{"compound": "orthorhombic WMo3S6Se2", "space_group": "Imm2", "system": "+5.4% shear strain between [001] and [100]", "method": "GFN1-xTB (tight binding)", "remark": "doubtful: it relaxed to a cell whose proportions differ from the given one's by over 8%", "hole mass (harmonic mean over directions) [m_e]": 1.243, "energy relative to the unstrained cell [meV/atom]": 9.891, "shear stress [GPa]": 3.250}
{"compound": "tetragonal EuCo4As3 (europium cobalt arsenide)", "space_group": "P4/mmm", "method": "r2SCAN", "remark": "doubtful: it includes the strain energy of another functional's geometry", "formation energy [eV/atom]": -0.43}
{"compound": "TiIrCoAl", "space_group": "F-43m", "method": "LDA", "net magnetic moment [μB/atom]": 0.22}
{"compound": "tetragonal HfGeN2O", "space_group": "I4mm", "method": "HSE06", "volume [Å³/atom]": 15.1}
{"compound": "orthorhombic SrAu2GeO4", "space_group": "I222", "system": "-3% uniaxial strain along [010]", "method": "r2SCAN", "energy relative to the unstrained cell [meV/atom]": 5.371, "uniaxial stress, positive in tension [GPa]": -3.399}
{"compound": "monoclinic Zr-Ta-Nb-Ni compound Zr2Ta2NbNi", "space_group": "C2/m", "method": "r2SCAN", "volume [Å³/atom]": 18.7}
{"compound": "tetragonal Ni-Ag-Au-Zn compound Ni6AgAuZn4", "space_group": "I4/mmm", "system": "on the lattice of Pd6AgAuZn4", "method": "PBEsol", "density of states within about 0.4 eV of the Fermi level [states/eV per atom]": 0.825}
{"compound": "hexagonal SrCuAs (strontium copper arsenide)", "space_group": "P6_3/mmc", "method": "PBEsol", "density of states within about 0.2 eV of the Fermi level [states/eV per atom]": 0.108}
{"compound": "orthorhombic In3BP4", "space_group": "Imm2", "system": "+1.2% biaxial strain in the (001) plane", "method": "r2SCAN", "volume [Å³/atom]": 23.2}
{"compound": "trigonal Sn3Ge2Si3", "space_group": "P3m1", "system": "at 1 GPa", "method": "AM05+SOC", "density of states within about 0.2 eV of the Fermi level [states/eV per atom]": 0.181}
{"compound": "tetragonal Ti-Co-Ni-Al compound Ti2Co5NiAl4", "space_group": "I4/mmm", "method": "PBEsol", "volume [Å³/atom]": 11.8}
{"compound": "orthorhombic Ta-Ru-Pd compound Ta3Ru3Pd2", "space_group": "Pmmm", "system": "-0.75% biaxial strain in the (100) plane", "method": "MS-PBEl", "computed band gap [eV]": 0.00}